Computed values

- isolated neutral Os–Hg atom pair, different orbitals for different spins, lowest state found: scalar-relativistic ωB97M-V (remark: unlike r2SCAN's) net number of unpaired electrons at 2 Å 2
- isolated neutral Hf–Hg atom pair, different orbitals for different spins, lowest state found: scalar-relativistic r²SCAN net number of unpaired electrons at 2.8 Å 2
- isolated neutral Tc–Re atom pair, different orbitals for different spins, lowest state found: scalar-relativistic MP2 (remark: unlike r2SCAN's) net number of unpaired electrons at 2 Å 0.00